Simulation summary

With LAK on r²SCAN geometries, we obtain for an O atom (bonded to 2 In, 1 Ga and 1 Zn at 1.85 to 2.29 Å) in amorphous InGaZnO4 (cooled at 3 K/ps) (defect-free, quenched sample 2) (remark: such values missed their lab check; a learned potential made the glass) a quadrupole coupling C_Q of ¹⁷O of 4.06 MHz.